DFT results

* α-potassium gadolinium tungstate (110), terminated by 3 O over W2O2, from the bulk band edges: r2SCAN meta-GGA IP 6.37 eV
* D03 Fe3Ge (110), terminated by Fe3Ge over Fe3Ge: r2SCAN meta-GGA sphere-integrated magnetic moment of the topmost iron atoms 2.88 μB
* Zn3BeSe4 (001) (No. 121), terminated by a half layer of Zn over 2 Se, from the bulk band edges: HSE06 hybrid DFT IP 5.89 eV
* LaAuOSe (111) (No. 67), terminated by a half layer of Au over La: r2SCAN meta-GGA outward displacement of the outermost Au atoms relative to the slab centre -1.11 Å
* Cu4SiP8 (No. 88), point defect Se_{P}, on the 16f position with (x, y, z) = (0.09, 0.14, 0.37): r2SCAN with HSE06 band edges PL FWHM (300 K, hole capture, initial charge 0) 0.35 eV
* Y10Ga3Sb3 (P-62m), (10-10) surface, ending in GaSb over 2 Y: r2SCAN meta-GGA electron work function 4.04 eV
* CdZn4Se5 (001) (No. 119), terminated by a half layer of Zn over Se, Zn, Se, Zn, Se and Cd, from the bulk band edges: r2SCAN meta-GGA IP 5.66 eV
* Cd3Se2S (No. 9), point defect Se_{i}: r2SCAN+rVV10 with HSE06 band edges spectral width of the emission at T = 300 K (e⁻ capture, initial q = +1) 0.31 eV
* barium magnesium carbonate (No. 148), point defect V_{O}: HSE06 hybrid DFT (2+/+) double donor level above the valence band 2.20 eV, (2+/+) double donor level below the conduction band 4.06 eV, (+/0) donor level above the valence band 2.53 eV, (+/0) donor level below the conduction band 3.73 eV, (0/-) acceptor level above the valence band 5.61 eV, (0/-) acceptor level below the conduction band 0.65 eV
* rock-salt LaTe (Fm-3m): r2SCAN+rVV10 density of states at the Fermi level with spin-orbit coupling 0.69 per eV per atom
* C2H10Ga2Ge4N2O12 (-111) (No. 2), terminated by Ga over O, from the bulk band edges: HSE06 hybrid DFT electron affinity 3.16 eV
* strontium yttrium oxide (No. 63), point defect Sr_{i}, growth conditions giving the lowest defect formation energy: r2SCAN with HSE06 band edges (remark: further charges may be stable) formation energy in the +2 charge state with the Fermi level at the valence band maximum -2.88 eV, formation energy in the +1 charge state with the Fermi level at the valence band maximum 1.70 eV, formation energy in the 0 charge state with the Fermi level at the valence band maximum 6.37 eV